Computed values

crystal & space group & functional & result \\
\hline
orthorhombic Zn2PdTi3 & Pmmm & r2SCAN & elastic constant C11 215 GPa; elastic constant C12 111 GPa; elastic constant C13 52.7 GPa; elastic constant C22 173 GPa; elastic constant C23 119 GPa; elastic constant C33 208 GPa \\
orthorhombic Pd5V & Cmmm & r2SCAN & elastic constant C11 238 GPa; elastic constant C12 157 GPa; elastic constant C13 156 GPa; elastic constant C22 227 GPa; elastic constant C23 164 GPa; elastic constant C33 231 GPa \\
triclinic Mo6YSe4S4 & P1 & r2SCAN & elastic constant C44 14.5 GPa; elastic constant C55 31.2 GPa; elastic constant C66 33.7 GPa; elastic constant C14 22.8 GPa; elastic constant C15 -21.0 GPa; elastic constant C16 -10.6 GPa \\
Ca2MgIr2In3 & Cm & r2SCAN & elastic constant C11 92.7 GPa; elastic constant C12 42.8 GPa; elastic constant C13 44.3 GPa; elastic constant C22 105 GPa; elastic constant C23 73.6 GPa; elastic constant C33 108 GPa \\
Sc5Rh & C2/m & r2SCAN & elastic constant C11 127 GPa; elastic constant C12 43.4 GPa; elastic constant C13 36.8 GPa; elastic constant C22 133 GPa; elastic constant C23 46.3 GPa; elastic constant C33 105 GPa \\
tavorite-type lithium iron sulfate fluoride & - & r2SCAN+U & elastic constant C45 4.1 GPa; elastic constant C46 2.9 GPa; elastic constant C56 5.6 GPa \\
K3Yb(SO4)3 & Cc & r2SCAN & elastic constant C11 44.9 GPa; elastic constant C12 20.0 GPa; elastic constant C13 24.6 GPa; elastic constant C22 62.3 GPa; elastic constant C23 29.6 GPa; elastic constant C33 63.6 GPa \\
Li3NbO4 & P2/c & r2SCAN & elastic constant C11 176 GPa; elastic constant C12 53.4 GPa; elastic constant C13 37.5 GPa; elastic constant C22 194 GPa; elastic constant C23 46.8 GPa; elastic constant C33 262 GPa \\